Calculations on GaTaO4 in I41/amd with GGA-PBE yield a formation energy from the elements of -2.33 eV atom⁻¹.

Calculations on Sr5Hg4Al in P4/mmm with PBE+rVV10L yield a formation energy from the elements of -0.47 eV atom⁻¹.

With PET-MAD-S 1.6 (machine-learned potential), we obtain for a freestanding sheet of WPtS4 a formation energy from the elements of -0.47 eV atom⁻¹.

Calculations on Mn3Tl2Te6O18 in P-1 with PBE+U yield a formation energy from the elements of -1.54 eV atom⁻¹.